According to DD-PBE0 on HSE06 geometries, gold on the aluminum site in α-alumina (space group R-3c) (charge 0, spin 1, about C3 symmetry, nucleus: Al with 6 O at 1.84 to 1.97 Å, 2.85 Å from the atom with the most spin, mean of 3 alike) has a ²⁷Al quadrupolar coupling constant of -2.07 MHz and a Voronoi atomic spin population ρ of -0.004 electrons.
At the hybrid DFT (HSE06) level, lithium on the aluminum site paired with titanium on the aluminum site in 2H-aluminum nitride (charge +1, spin 1, about C1 symmetry, nucleus: Al with 4 N at 1.87 to 1.89 Å, 4.61 Å from the atom with the most spin) (remark: the ground state is unsure) shows a ²⁷Al quadrupolar coupling constant of -3.82 MHz, an EFG asymmetry (V_xx − V_yy)/V_zz of 0.68, a Voronoi atomic spin population ρ of -0.001 electrons, a l = 0 projected spin population in the atom's PAW sphere of -0.003 electrons, a spin-up minus spin-down p occupation in the atom's PAW sphere of -0.004 electrons and an atomic d spin population ρ_d (PAW sphere) of 0.004 electrons.